Hf3ZrSb2P2 (space group P3m1) was studied in r2SCAN meta-GGA, where its states at the Fermi level per eV per atom of its element (Hf 5d) equals 0.38, its states at the Fermi level per eV per atom of its element (Zr 4d) equals 0.41, its states at the Fermi level per eV per atom of its element (Sb 5s) equals 0.006, its states at the Fermi level per eV per atom of its element (Sb 5p) equals 0.035 and its states at the Fermi level per eV per atom of its element (P 3p) equals 0.021.
CeNi2As2 (space group P4/nmm) was studied in r2SCAN meta-GGA, where its plasma frequency equals 2.58 eV, its rms Fermi velocity equals 2.60 ×10⁵ m/s, its resistivity times mean free path equals 21.4 ×10⁻¹⁶ Ω m², its lowest plasma frequency equals 1.97 eV, its highest plasma frequency equals 2.83 eV and its resistivity times mean free path along best axis equals 17.3 ×10⁻¹⁶ Ω m².